## In<sub>4</sub>Al<sub>2</sub>N<sub>3</sub>As<sub>3</sub> (P3m1, #156)
SevenNet-l3i5 (machine-learned potential) results
shear modulus (Hill average): 17.15 GPa
Young's modulus (Hill average): 47.85 GPa
elastic constant C11: 85.24 GPa
elastic constant C12: 65.82 GPa
elastic constant C13: 62.66 GPa
elastic constant C33: 150.7 GPa

## ScBi<sub>2</sub>FeO<sub>6</sub> (R3, #146)
PET-OMat-S (machine-learned potential) results
shear modulus (Hill average): 48.41 GPa
Young's modulus (Hill average): 125.6 GPa
elastic constant C11: 205.8 GPa
elastic constant C12: 105.0 GPa
elastic constant C13: 50.52 GPa
elastic constant C33: 141.0 GPa

## Au<sub>4</sub>PbP<sub>10</sub> (R3m, #160)
PET-MAD-S 1.6 (machine-learned potential) results
shear modulus (Hill average): 39.04 GPa
Young's modulus (Hill average): 100.3 GPa
elastic constant C11: 128.7 GPa
elastic constant C12: 43.66 GPa
elastic constant C13: 49.32 GPa
elastic constant C33: 161.4 GPa

## ordered Mg<sub>0.75</sub>Zn<sub>0.25</sub>Se (Pm-3m, #221)
DFT-PBE results
shear modulus (Hill average): 39.35 GPa
Young's modulus (Hill average): 97.76 GPa
elastic constant C11: 114.1 GPa
elastic constant C12: 37.74 GPa
elastic constant C44: 40.15 GPa
Poisson's ratio (Hill average): 0.242